Relaxed structures from a DFT study of the reaction SiH3N(CH3)2* → SiH2N(CH3)2* + H* on Si-terminated NbSi2(10-12) precovered with 7.8 CH3 per nm²

They can include metastable forms and reference structures, such as a clean host or a free molecule. Learned potentials proposed many of the starting structures, and made any amorphous part.

A slab (C12H36Nb27Si60), relaxed in rev-vdW-DF2 with the first 45 atoms held:
135
Lattice="14.3393 0 0 -4.658 10.7008 0 0 0 25" pbc="T T F"
Si 10.837 1.617 6
Si 6.56 2.243 6.037
Si -0.275 5.184 6
Si 9.787 5.81 6.037
Si 2.952 8.751 6
Si -1.325 9.377 6.037
Si 13.782 0.504 6.487
Si 2.67 4.071 6.487
Si 5.897 7.638 6.487
Nb 8.364 0.541 6.881
Si 4.105 1.081 6.863
Nb 11.592 4.108 6.881
Si 7.332 4.648 6.863
Nb 0.479 7.674 6.881
Si 10.559 8.215 6.863
Nb 0.284 2.986 7.313
Nb 3.511 6.553 7.313
Nb 6.738 10.12 7.313
Nb 1.702 0.082 7.744
Nb 4.929 3.648 7.744
Nb 8.156 7.215 7.744
Si 9.119 3.031 7.763
Si -1.993 6.598 7.763
Si 1.234 10.165 7.763
Si 12.238 1.901 8.138
Si 1.126 5.468 8.138
Si 4.353 9.035 8.138
Si 6.803 2.023 8.588
Si 2.526 2.649 8.626
Si 10.03 5.59 8.588
Si 5.753 6.216 8.626
Si -1.082 9.157 8.588
Si 8.981 9.783 8.626
Si 9.748 0.911 9.076
Si -1.364 4.478 9.076
Si 1.863 8.045 9.076
Nb 4.331 0.947 9.47
Si 0.071 1.487 9.451
Nb 7.558 4.514 9.47
Si 3.298 5.054 9.451
Nb 10.785 8.081 9.47
Si 6.525 8.621 9.451
Nb 10.589 3.393 9.901
Nb -0.523 6.96 9.901
Nb 2.704 10.526 9.901
Nb 12.012 0.488 10.297
Si 5.059 3.44 10.325
Si 8.317 7.009 10.321
Nb 4.139 7.643 10.294
Si -2.79 10.585 10.331
Nb 0.897 4.063 10.389
Si 8.204 2.296 10.691
Si 11.415 5.86 10.677
Si 0.334 9.413 10.708
Si 1.752 6.651 11.091
Si 4.952 10.212 11.132
Si 2.712 2.448 11.296
Si 12.829 3.047 11.291
Si 5.953 6.009 11.308
Si 9.183 9.572 11.259
Si -2.139 8.477 11.749
Si 5.645 1.362 11.787
Si 8.89 4.898 11.825
Nb 0.274 1.324 11.979
Nb 3.544 4.972 11.976
Nb 6.749 8.549 11.962
Si -0.776 5.441 12.05
Si 2.55 8.981 12.108
Si 10.382 1.904 12.15
Nb 3.347 0.177 12.431
Nb 6.551 3.744 12.389
Nb 9.832 7.334 12.391
Nb 7.955 0.796 12.77
Nb 11.159 4.447 12.818
Nb 0.187 7.874 12.832
Si 12.053 0.319 12.935
Si 4.467 7.588 12.865
Si -3.671 9.842 13.197
Si 1.269 5 13.262
Si 7.463 6.39 13.284
Si 4.223 2.861 13.419
Si -2.19 6.737 13.527
Si 1.034 10.246 13.516
Si 8.841 3.095 13.6
Si 5.235 9.968 13.767
Si 2.472 6.993 13.971
Si 13.568 1.622 14.328
H -1.503 4.022 14.272
H 3.004 0.613 14.467
H 11.411 2.848 14.468
H 6.364 4.19 14.541
H 9.558 7.735 14.459
C 3.238 1.715 14.641
C 9.861 8.824 14.627
H 2.241 2.144 14.802
C 12.436 3.117 14.787
C 5.527 3.49 14.788
H 7.568 0.838 14.912
H -0.199 7.9 14.928
H 8.914 9.306 14.908
C -1.245 7.453 15.044
C 6.64 0.187 15.052
H 0.667 3.335 15.076
C 0.946 4.396 15.063
C 7.114 6.417 15.176
H 5.95 2.724 15.447
C 9.217 3.573 15.43
H 4.846 4.138 15.366
H 6.03 6.4 15.364
H -1.814 8.27 15.508
H 10.516 8.757 15.508
H 3.786 1.678 15.595
H 1.886 4.495 15.623
H 9.766 4.522 15.569
H 0.164 4.967 15.582
H 7.511 7.363 15.573
H 2.332 10.019 15.627
H 5.984 0.796 15.689
H 7.581 5.595 15.733
C 5.523 9.806 15.662
H -1.094 6.65 15.78
H 9.799 2.766 15.9
H 12.395 3.374 15.857
C 2.824 6.964 15.853
H 6.215 8.997 15.931
H 10.605 0.061 16.012
H 8.26 3.654 15.97
H 0.486 0.287 16.116
C 13.934 0.926 16.079
H 3.525 6.157 16.12
H 3.29 7.914 16.151
H 4.576 9.649 16.2
H 1.901 6.832 16.436
H 13.085 0.369 16.508
H -0.221 1.793 16.734
